With DFT-r2SCAN, we obtain for Mn4Cr3Ru (No. 47) (remark: doubtful: the cell is unstable against strain in DFT) a compression modulus of 106 GPa.

With DFT-r2SCAN, we obtain for a (100)-oriented ZrTi2C3 surface (No. 139) (9.4 Å film) a DOS near EF (about ±0.2 eV) of 0.304 states/eV per atom.

With DFT-PBEsol, we obtain for a (110)-oriented Ni2PtF8 surface (No. 12) (10.8 Å film) (remark: not the ground state) a magnetic moment per atom of 0.4 Bohr magnetons per atom.

Calculations on the Au_In[0] defect in CaAu2In (No. 225) (32-atom cell, from the pure elements) with DFT-HSE06 (remark: doubtful: it includes the strain energy of another functional's geometry) yield an energy of formation of 0.4 eV.

Calculations on the Ru_Ir defect in La2MnIr3 (No. 166) (1 in 12) with DFT-PBEsol yield a DOS near EF (about ±0.4 eV) of 0.729 states/eV per atom, a spin polarisation of the electronic states near the Fermi level of -9.43 %, a total spin moment per cell of 10.95 μ_B and a largest single-site spin moment (m_max) of 2.863 μ_B.

Calculations on the Co_Ni defect in ScNi2Zn10 (No. 2) (1 in 4) with DFT (LDA) (remark: doubtful: it includes the strain energy of another functional's geometry) yield a substitutional energy of 0.5 eV.

Calculations on the Lu_Ti defect in anatase TiO2 (No. 141) (1 in 10) with DFT-PBEsol yield a unit-cell edge length a of 3.807 Å, a c of 9.702 Å, a mean dopant-site bond length (CN = 6) of 2.138 Å and a ΔV/V (per-atom volumes) of 3.598 %.

With PET-OMat-S (machine-learned potential), we obtain for MgCu2GeSe4 (No. 121) a compression modulus of 56 GPa.

With DFT-HSE06, we obtain for SrZrSe3 (Pnma) a computed widest band gap in the vicinity of the Fermi level of 0.860 eV and a computed occupied-unoccupied gap of 0.860 eV.

With DFT-HSE06, we obtain for Sc substituting for Cr (12-fold site) in Cr (Pm-3n) (1 in 32) a substitutional energy of 2.9 eV.

With DFT-PBEsol, we obtain for a sheet of WMoSSe3 (remark: doubtful) a CBM depth below vacuum of 3.9 eV.

Calculations on the Fe_Co defect in Ru2CoAl3 (No. 139) (25% Fe) with DFT-PBEsol yield a spin polarisation of the electronic states near the Fermi level of -17.20 %, a total spin moment per cell of 2.171 μ_B and a largest single-site spin moment (m_max) of 1.669 μ_B.